First-principles data

ordered CdS0.6Se0.4 [No. 8]
functional: PBE
shortest distance from Cd to its first shell of neighbours: 2.565 Å
longest distance from Cd to its first shell of neighbours: 2.680 Å